Computed values

* olivine-type Mn₂SnSe₄: r2SCAN+rVV10 single-axis rms displacement u_rms (Mn, 298 K) 0.129 Å, single-axis rms displacement u_rms (Sn, 298 K) 0.106 Å, single-axis rms displacement u_rms (Se, 298 K) 0.108 Å
* CaCrF₆ in R3̄, No. 148: r2SCAN+U ω_max 709 cm-1, highest zone-centre LO frequency 709 cm-1, ⟨ωph⟩ 293 cm-1, ΘD from the first moment of the phonon DOS 562 K, largest gap in the phonon spectrum 76 cm-1, energy of zero-point lattice vibrations 54.5 meV/atom
* TlTaWO6 in Ima2: r2SCAN meta-GGA phonon contribution to the Helmholtz free energy (T = 50 K) 63 meV/atom, phonon contribution to the Helmholtz free energy (T = 100 K) 59 meV/atom, phonon contribution to the Helmholtz free energy (T = 200 K) 44 meV/atom, phonon contribution to the Helmholtz free energy (T = 298 K) 22 meV/atom, phonon contribution to the Helmholtz free energy (T = 600 K) -84 meV/atom, phonon contribution to the Helmholtz free energy (T = 1000 K) -278 meV/atom
* TaF5 in Pnma: r2SCAN+rVV10 average on-site IFC (Ta) 782 N/m, average on-site IFC (F) 182 N/m